Task: estimate the PW91 result for the (0001) surface of β-Si3N4 in P63/m (4.4 Å film) (remark: doubtful: it includes the strain energy of another functional's geometry).
Answer: surface energy 2.82 J/m²
Experiment gives Si3N4 (phase not stated) a mean surface energy of 1.8 J/m² (clean powder surface).

Q: What does PET-OMAD-S (machine-learned potential) give for the (010) surface of FeB-type TiSi in Pnma (5.4 Å film)?
A: The surface energy is 2.13 J/m².

Task: estimate the GGA-PBEsol result for PtNiGeSi (010) in P2₁/m (d_slab = 7.2 Å) (remark: doubtful: it includes the strain energy of another functional's geometry).
Answer: surface energy 1.65 J/m²

Q: What does rVV10 give for Mn₂FeGe (100) in Ama2 (d_slab = 8.3 Å) (remark: doubtful: it includes the strain energy of another functional's geometry)?
A: The surface energy is 2.01 J/m².

Task: estimate the MACE-MPA-0 (machine-learned potential) result for Ta₄V (010) in Fmmm (d_slab = 6.9 Å).
Answer: surface energy 2.19 J/m²

Task: estimate the EAM (force field) result for TaWMo (010) in Fmm2 (d_slab = 4.5 Å).
Answer: surface energy 2.24 J/m²

Q: What does r²SCAN give for the (11-20) surface of Ga2AlAs2Sb in P3m1 (8.2 Å film)?
A: The surface energy is 0.63 J/m².

Q: What does MACE-MPA-0 (machine-learned potential) give for the (10-10) surface of Pd6Ge2Si in P-62m (11.6 Å film)?
A: The surface energy is 1.23 J/m².

Task: estimate the PET-OMat-S (machine-learned potential) result for TiCd (100) in P4/nmm (d_slab = 8.6 Å).
Answer: surface energy 1.08 J/m²

Task: estimate the r²SCAN result for LaNiSi (110) in I4₁md (d_slab = 7.3 Å).
Answer: surface energy 1.20 J/m²

Task: estimate the optB88-vdW result for PdSi (001) in P2₁3 (d_slab = 4.9 Å) (remark: doubtful: it includes the strain energy of another functional's geometry).
Answer: surface energy 0.75 J/m²

Q: What does vdW-DF-cx give for SrCo₂As₂ (101) in I4/mmm (d_slab = 3.8 Å) (remark: doubtful: it includes the strain energy of another functional's geometry)?
A: The surface energy is 1.31 J/m².